## TiOF (P41212)
r²SCAN results
density of states within about 0.4 eV of the Fermi level: 0.509 states/eV per atom
spin polarisation near the Fermi level: 98.53 %
largest spin moment on one atom: 0.737 μB